First-principles data

compound	symmetry	experiment	functional	result
orthorhombic Ba2HfSe4	#64	-	r2SCAN+D3	density 5.93 g/cm³; energy above competing phases 9 meV/atom
Ra2AlSeBr5	Cc	-	HSE06 hybrid DFT	computed least direct gap 3.88 eV
rhombohedral Li3CaMnN3	#148	-	r2SCAN+rVV10	volume 10.7 Å³ per atom
orthorhombic YIrSi	#62	band gap = 0 eV (a metal, no gap)	HSE06 hybrid DFT	computed band gap 0.00 eV